First-principles data

- non-crystalline HfO2 layer over a non-crystalline SiO2 underlayer, Hf atom (bonded to 1 H at 1.80 Å and 5 O at 2.05 to 2.31 Å; bonded to the added H; 1.0 Å into the amorphous HfO2 from the interface) at interstitial H (charge -1; 0.5 Å into the amorphous SiO2 from the interface) in a stack: HSE06 ΔSCF (remark: atoms' shifts narrowly missed their lab check; one small model of the interface; includes a wider rearrangement of the stack; the frozen core made Hf's shifts 21% too large in test molecules) Hf 4f BE shift vs. the same atom without the defect -0.46 eV
- m-hafnium(IV) oxide, Li dopant on a Hf site, charge -1, atom: Hf with 6 O at 2.04 to 2.20 Å, 3.7 Å from the defect: HSE06 ΔSCF on r²SCAN geometries (remark: such values missed their lab check, which had only other elements; the frozen core may make Hf's shifts 10 to 20% too large) Hf 4f XPS chemical shift relative to the defect-free host -0.06 eV